Mo2S3Te, 2D sheet, in-plane εxx = εyy = -1.5% by PBE -> computed direct gap Eg,dir 1.593 eV
SrNiMn3O8 [R-3m] by r2SCAN -> magnetization M 0.8 μ_B/atom
KLiTa2O6 [#146], ε_biax = +0.75% in the (0001) plane by HSE06 -> computed direct gap Eg,dir 4.224 eV
Ba4Se3S [#221] by PBE -> VRH Poisson's ratio 0.254, longitudinal wave velocity of the polycrystalline aggregate 3.752 km s⁻¹, polycrystalline transverse sound velocity 2.155 km s⁻¹, θD from elastic constants 215.8 K
InGaZnO4 [#160] by PBE -> V/N 12 A^3/atom
MgZnAl4Se8 [#216] by MACE-MPA-0 (machine-learned potential) -> formation enthalpy -0.9 eV/atom
Ta3Mo [#123], ε_biax = -2.25% in the (001) plane by PET-OMAD-S (machine-learned potential) -> lowest zone-center optical phonon frequency (negative if imaginary) 117.6 cm-1
Cu by PBE (remark: doubtful) -> longitudinal wave velocity of the polycrystalline aggregate 4.895 km s⁻¹, polycrystalline transverse sound velocity 2.425 km s⁻¹, θD from elastic constants 354.9 K [experimental value: longitudinal speed of sound 4759 m/s, or 4.759 km/s (annealed), transverse speed of sound 2320 m/s (A1 (fcc)), Debye temperature 343 K (low-temperature value)]
InAl2P3 [#156], uniaxial [1-100] strain of +2%, laterally clamped by HSE06@PBE -> computed energy band gap 2.0 eV
MgLu [#221], cell parameters taken from MgDy by PBEsol -> computed energy band gap 0.0 eV
Ge5SiN8 [I-4], -2.4% biaxial strain in the (001) plane by PET-MAD-S 1.6 (machine-learned potential) -> V/N 11 A^3/atom
rutile SnO2 [#136], uniaxially strained by +3% along [001] by HSE06@PBE -> computed energy band gap 2.5 eV [experimental value: unstrained SnO2 (rutile, P42/mnm): band gap 3.62 eV (298 K)]